Calculated properties

crystal	symmetry	system	functional	result	experiment
KPb₄Se₅	C2/m, no. 12	-	r2SCAN+rVV10	mean atomic volume 29 A^3/atom	-
dimagnesium silicate	R-3, no. 148	spin-unpolarized	r²SCAN	calculated bandgap 4.9 eV	Mg2SiO4 (forsterite, Pnma): band gap 8.8 eV
P₂SrZn₂	P-3m1, no. 164	-	r²SCAN	density 4.55 g/cm³; energy relative to competing phases -98 meV per atom; E_coh 3.14 eV/atom	-
Be2GeSiN4	Pc	(100) surface	r2SCAN+rVV10	E_surf 2.6 J m⁻²	-
CaPbTe2	P4/mmm	-	optB86b-vdW	ΔE_f -1.0 eV/atom	-
MnScSi (21-31) surface	P-62m, no. 189	-	r²SCAN	E_surf 1.7 J m⁻²	-
ordered Cd₀.₂₅Zn₀.₇₅Te	I-42m, no. 121	-	HSE06	calculated bandgap 2.0 eV	-
Ga₃Ti₂Zr₃	P6₃/mcm, no. 193	-	r²SCAN	γ (most stable face and termination) 1.84 J m⁻²; Φ (lowest-energy face, lowest-energy termination) 3.66 eV	-
delta′-strontium metasilicate (001) surface	P2₁/c, no. 14	-	DD-RSH-CAM, as a correction to r2SCAN+rVV10	IP (DD-RSH-CAM) 9.00 eV; EA (DD-RSH-CAM) 0.17 eV	-
Mg₇Tl₅ (100) surface	Cmmm, no. 65	-	r2SCAN+rVV10	E_surf 0.6 J m⁻²	-
Ba₂O₇Ta₂ (010) surface	Cmcm, no. 63	-	the study of adsorption in HSE06+D4 (starting from r2SCAN's structures)	ΔE_ads(OH) at the HSE06-D4 level 2.44 eV	-
Ag₂GeHgTe₄ (001) surface	I-4, no. 82	-	r²SCAN	E_surf 0.3 J m⁻²	-
C₂N₃Ti₈	C2/m, no. 12	dilute solid solution of magnesium	r²SCAN	dilute heat of solution of Mg 0.89 eV; ΔH_sol(Mg) at saturation 0.89 eV; lattice volume change per dissolved magnesium atom 2.0 Å^3	-
Pd2SbTe	P-6m2	along: 0 0 1	r²SCAN	peak tensile stress σ_max of the ideal crystal 8.1 GPa; strain at ultimate tensile strength (UTS) 20 %	-
Hf₈N₂O	C2/m, no. 12	-	r2SCAN+rVV10	ΔE_f -1.3 eV/atom	-
ordered Mg₀.₇₅Cd₀.₂₅Te (110) surface	P-43m, no. 215	-	r²SCAN	E_surf 0.4 J m⁻²	-